MS0 gives ordered NiGe₀.₅Si₀.₅ [Pmn2₁] a computed bandgap energy of 0.00 eV.

GGA-PBEsol predicts that CdSnPb₂Se₄ [Pm] (keeping the Pb₂SnZnSe₄ lattice) has a computed smallest direct gap of 1.300 eV.

MACE-MPA-0 (machine-learned potential) predicts that V₃HfC₂N₂ [P3m1] (remark: without LO-TO splitting) has a highest phonon wavenumber at q = 0 (without LO–TO splitting) of 545 1/cm.

HSE gives ZnBeMg₂Se₄ [I4̄2m] a crystallographic density D_x of 3.964 g/cm³, a mean nearest-neighbour (NN) spacing of 2.366 Å, a lattice parameter along the a axis of 5.653 Å, a lattice constant c of 11.51 Å and an avg. NN distance at the Be site (4 neighbors) of 2.265 Å.

PET-OMAD-S (machine-learned potential) predicts that GaIn₃As₂Sb₂ [Pmm2] has a softest optical mode frequency at q = 0 (negative if unstable) of 41.61 1/cm, a Tr(κ_L)/3 at 300 K of 8.084 W/(m K) and an orientation-averaged phonon thermal conductivity at 300 K for isotopically pure material of 8.112 W/(m K).

r²SCAN predicts that Ta₃GeAs₅ [C2] has a bulk elastic modulus of 151 GPa.

HSE predicts that GeSn3O8 [C2/m] has a computed smallest direct gap of 2.817 eV.

r²SCAN predicts that GaCu₂ScO₄ [P3̄m1] has a m_e* of 0.49 m0.